First-principles data

Calculations on the (100) surface of Mg$_3$RuC$_4$ (magnesium ruthenium carbide) (Immm) (film thickness 3.4 Å) with r2SCAN+D3(BJ) yield a vacuum work function of 2.83 eV.
With PBE, we obtain for the (110) surface of VTaC$_2$ (vanadium tantalum carbide) (P4/mmm) (film thickness 10.9 Å) a vacuum work function of 3.88 eV.
Calculations on the (010) surface of Ru2PtNi (Cm) (5.3 Å film) with PBEsol yield a vacuum work function of 4.90 eV.
Calculations on the (010) surface of Nb$_2$AsP (Imm2) (film thickness 5.1 Å) with PBEsol yield a vacuum work function of 4.46 eV.
Calculations on a slab cut parallel to the (100) plane of In-Bi compound InBi (roughly 12 Å in thickness, outermost Bi sites occupied by As) with PBE yield a vacuum work function of 4.25 eV.
Calculations on the (110) surface of MnFeB$_8$ (manganese iron boride) (P2/m) (film thickness 7.5 Å) with LDA yield a vacuum work function of 5.24 eV.
With r2SCAN, we obtain for the (010) surface of W-Mo compound WMo$_2$ (Fmmm) (film thickness 6.7 Å) a vacuum work function of 4.81 eV.
With PBE, we obtain for the (0001) surface of Mo$_3$TlTe$_3$ (molybdenum thallium telluride) (P6$_3$/m) (film thickness 4.6 Å) (remark: doubtful) a vacuum work function of 4.42 eV.
Calculations on the (001) surface of Hf-Ag compound Hf$_2$Ag (I4/mmm) (film thickness 11.8 Å) with PBE yield a vacuum work function of 3.85 eV.
With PBE+D3(BJ), we obtain for a sheet of HfNbS4 (P2/m) (2 layers) a vacuum work function of 5.40 eV.
With PBEsol, we obtain for the (010) surface of Pd$_2$GeSi (P2$_1$/m) (film thickness 5.2 Å) a vacuum work function of 4.60 eV.
With PBEsol, we obtain for the (010) surface of Ba-Bi compound Ba$_2$Bi$_3$ (Immm) (film thickness 3.9 Å) a vacuum work function of 4.17 eV.
Calculations on the (110) surface of Pt-Ag-Cu compound PtAgCu$_2$ (Pmm2) (film thickness 4.4 Å) with r2SCAN yield a vacuum work function of 5.03 eV.
With LDA, we obtain for the (0001) surface of Re-Fe compound ReFe$_3$ (P6$_3$/mmc) (film thickness 10.0 Å) (remark: doubtful) a vacuum work function of 5.13 eV.
Calculations on the (11-20) surface of VSiC2 (R3m) (6.2 Å film) with PBE yield a vacuum work function of 4.36 eV.
Calculations on the (110) surface of MnCoB4 (Pmm2) (4.7 Å film) with r2SCAN yield a vacuum work function of 5.12 eV.
Calculations on the (110) surface of IrNiSi$_2$ (iridium nickel silicide) (Pmm2) (film thickness 6.7 Å) with LDA yield a vacuum work function of 4.99 eV.
Calculations on the (001) surface of rock-salt HfC (Fm-3m) (20.7 Å film) with PBEsol yield a vacuum work function of 4.15 eV. In the lab, HfC (Fm-3m) shows a work function of 3.4 eV.
Calculations on the (0001) surface of Mo$_3$InSe$_3$ (molybdenum indium selenide) (P6$_3$/m) (film thickness 4.5 Å) with LDA yield a vacuum work function of 4.83 eV.
With PBEsol, we obtain for the (100) surface of Ti-Cd compound TiCd (P4/nmm) (film thickness 8.6 Å) a vacuum work function of 3.90 eV.
Calculations on the (110) surface of rock-salt TiC (Fm$\bar{3}$m) (film thickness 15.3 Å) with PBE yield a vacuum work function of 3.93 eV. In the lab, it shows a work function of 3.7 eV ((110) face).
Calculations on the (10$\bar{1}$0) surface of anti-NiAs-type NbN (film thickness 10.2 Å) with r2SCAN yield a vacuum work function of 3.80 eV. Experiment gives NbN (phase not stated) a work function of 3.92 eV.
With LDA, we obtain for a lead dopant on a titanium site in a sheet of TiCl$_3$ (titanium chloride) (x_Pb = 25%) a vacuum work function of 5.56 eV.
With PBE, we obtain for the (010) surface of TaW$_3$Si$_8$ (tantalum tungsten silicide) (Cmmm) (film thickness 7.9 Å) a vacuum work function of 4.41 eV.